Simulation summary

formula, space group, system, theory, remark, result, lab value
Ga3In3Se4Te2, #8, "freestanding sheet, layer count 2", PBE+D3(BJ), -, computed band gap 1.00 eV, -
InAl3P2O10, #1, -, SevenNet-l3i5+D3(BJ) (machine-learned potential), -, bulk modulus 105 GPa, -
InAlN2, P3m1, "neutral Al vacancy, 36-atom cell", optB88-vdW, "doubtful: the moment doesn't fit the electron count, so bands are partly filled on this k-mesh", net spin moment of the cell 2.889 μB; largest spin moment on one atom 0.436 μB, -
LaIrSi3, I4mm, -, rSCAN, -, density of states within about 0.4 eV of the Fermi level 0.297 states/eV per atom, -
PrSbTe, #129, -, MACE-MPA-0 (machine-learned potential), -, volume 30.7 Å³ per atom, -
PdTe2, P-3m1, -, DFT (PBE), doubtful: it includes the strain energy of another functional's geometry, formation energy -0.32 eV per atom, "formation enthalpy -75.75 kJ/mol (298.15 K, solution calorimetry)"
alpha-PbO2-type GeO2, -, "hydrogen at the oxygen position, on 1 of 16 sublattice sites", r2SCAN meta-GGA, -, substitution energy 5.03 eV, -
In2Al2PAs3, #6, -, r2SCAN meta-GGA, -, formation energy -0.50 eV per atom, -
CSi2(100) surface, #74, 7.7-Å-thick slab, DFT (PBEsol), -, work function 4.45 eV, -
AlGa3N3P, #156, "sulfur at the nitrogen position (next to 1 Al and 3 Ga), on 1 of 12 sublattice sites", DFT (PBEsol), -, lattice constant a 3.366 Å; lattice constant c 11.10 Å; mean distance from the doped site to its 4 nearest neighbours 2.306 Å; change in volume per atom 4.621 %, -
W2Si3Ge, Amm2, -, MACE-MPA-0 (machine-learned potential), -, bulk modulus 271 GPa, -
Al2Sc3YN6, #6, -, mBJ, -, electron effective mass 0.55 electron masses, -
B2NAs, C2/m, "(010) surface, 5.3 Å film", r2SCAN meta-GGA, -, electron affinity 5.06 eV, -
η-AuSn4, Ccce, "(001) surface, 13.3 Å film", DFT (PBE), -, mean distance to the nearest neighbour 2.836 Å; distance between the film's outermost nuclei 12.25 Å; shortest distance between two atoms 2.755 Å, -
BaAg2HfO4, C2/m, "(010) surface, 8.5 Å film", DFT (PBEsol), -, ionization energy 4.48 eV, -
SnSi2(100) surface, #141, "6.1 Å slab, dangling bonds saturated with H", HSEsol, -, computed band gap 1.52 eV, -
MoSSe, -, freestanding sheet, r2SCAN meta-GGA, doubtful, electron affinity 3.82 eV, -
B8N7P, #6, "silicon at the boron position (site 6 of 8), 12.5% Si substitution", DFT (PBEsol), -, lattice constant a 4.716 Å; lattice constant b 2.684 Å; lattice constant c 9.007 Å; mean distance from the doped site to its 4 nearest neighbours 1.754 Å; change in volume per atom 7.048 %, -
MoWSi4(100) surface, #12, 7.9-Å-thick slab, optB88-vdW, doubtful: it includes the strain energy of another functional's geometry, surface energy 2.31 J/m², -
Ga6TeSe2S3, -, freestanding sheet, r2SCAN meta-GGA, doubtful: the cell and its end members may not have kept one structure, energy of mixing from Ga2TeS and Ga2SeS as such sheets -3.251 meV/atom, -
ZnMgO2(110) surface, #123, 10.6-Å-thick slab, DFT (PBEsol), -, surface energy 0.87 J/m², -
hcp Ru, P63/mmc, "(0001) surface, 17.2 Å film", DFT (PBEsol), -, computed band gap 0.00 eV, "bulk Ru (hexagonal, P63/mmc): band gap 0 eV (a metal, no gap)"
polar orthorhombic ZrO2(100) surface, -, 5.3-Å-thick slab, DFT (PBEsol), -, ionization energy 7.37 eV, -
Cu2La(11-20) surface, #191, 4.3-Å-thick slab, DFT (PBE), -, density of states within about 0.2 eV of the Fermi level 1.077 states/eV per atom, -